DFT results

1. La3CuSnSe7 (P63): r2SCAN+rVV10 mean Bader basin volume (La) 21.7 Å³, mean Bader basin volume (Cu) 15.1 Å³, mean Bader basin volume (Sn) 19.0 Å³, mean Bader basin volume (Se) 30.7 Å³
2. MgNiAu$_2$ (P4/mmm): r²SCAN reflectance (450 nm) 59 %, reflectance (550 nm) 62 %, reflectance (633 nm) 60 %, reflectance (650 nm) 61 %
3. CaLaPt$_4$Sn$_2$ (P$\bar{6}$m2): r²SCAN states at the Fermi level per eV per atom of its element (Ca 3d) 0.30, states at the Fermi level per eV per atom of its element (La 5d) 0.53, states at the Fermi level per eV per atom of its element (La 4f) 0.082, states at the Fermi level per eV per atom of its element (Pt 5d) 0.26, states at the Fermi level per eV per atom of its element (Sn 5s) 0.044, states at the Fermi level per eV per atom of its element (Sn 5p) 0.75
4. D019 MgCd$_3$: r²SCAN bulk modulus 54 GPa; vs measured: bulk modulus 40.1 GPa (Voigt average from measured stiffnesses)